Calculated properties

Formula; Space group; System; Method; Remark; Result
Ir₄Cu (101) surface; I4/m; 9.6 Å thick layer; HSEsol; doubtful: it includes the strain energy of another functional's geometry; surface energy σ 3.3 J/m^2
La₅Al₂Sn; I4/mcm; neutral aluminum-on-tin antisite (Al_Sn), 32-atom cell, chemical potentials of the pure elements; BEEF-vdW; doubtful: it includes the strain energy of another functional's geometry; formation enthalpy 1.3 eV